Computed values

| Crystal | Symmetry | System | Theory | Remark | Result |
|---|---|---|---|---|---|
| ThAl3 | P63/mmc | - | DFT-r2SCAN | - | average vacancy-set energy 1.38 eV |
| monoclinic Ag2 Cd1 Se3 Si1 Te1 | Cm | (010) slab | r²SCAN+rVV10 | on (010), S next to Ag and Cd, H to Se | activation barrier E_a for H₂S(ads) dissociation with the exchange-correlation functional employed 0.25 eV; saddle-point energy for dissociating H₂S with the trial's exchange-correlation functional -0.62 eV; final-state energy E_FS for H₂S dissociation onto adjacent sites, with this calculation's XC functional -1.09 eV |
| HfMoSi | Pnma | - | r²SCAN+rVV10 | - | compression modulus 201 GPa |
| tetragonal Ga2 Ti1 | I4₁/amd | - | DFT-PBEsol | - | volume per atom 15.1 Å³ per atom |
| rhombohedral H1 Zr18 | R-3m | - | DFT-r2SCAN | - | volume per atom 22.3 Å³ per atom |
| rhombohedral B16 Ge1 Ni8 O48 Sn7 | R-3 | - | r²SCAN+U | the magnetic order is undecided | largest site-resolved magnetic moment 1.74 μ_B; volume magnetization μ_0M 0.00 T; ferromagnetic stabilization energy relative to the lowest competing magnetic order 0.0 meV per magnetic atom |
| tetragonal Hf1 Mg1 N2 | I4₁/amd | - | a search for surface states (r²SCAN) | may differ on a face or cut of like energy | theoretical band gap of the surface at the semilocal level 0.99 eV |
| HgCdTe2 | P-4m2 | (210) surface | r²SCAN+rVV10 | - | specific surface energy 0.35 J m⁻² |
| triclinic F48 Ga1 Ru8 Sr7 | P1 | - | DFT-r2SCAN | the magnetic order is undecided | largest site-resolved magnetic moment 1.15 μ_B; volume magnetization μ_0M 0.20 T; abs(P(E_F)) 100 %; ferromagnetic stabilization energy relative to the lowest competing magnetic order 0.0 meV per magnetic atom |
| CdGeP₂ chalcopyrite | - | (103) slab | r²SCAN+rVV10 | - | specific surface energy 0.92 J m⁻² |
| Sc4Sb3 | I-43d | - | r²SCAN+rVV10 | - | volume per atom 23.4 Å³ per atom |
| orthorhombic Ga1 Ho1 O3 | Pnma | - | DFT-r2SCAN | 4f moments left out | net spin moment 0.00 μB/atom |